Simulation summary

| crystal | system | functional | remark | H Bader charge [e] |
|---|---|---|---|---|
| H_O in a-InHfO (In:Hf = 5:1) | charge 0, H coordinated by In at 1.84 Å and Hf at 1.99 Å, nearest-neighbour O of H at 2.59 Å | r2SCAN meta-GGA | a learned potential made the glass | -0.56 |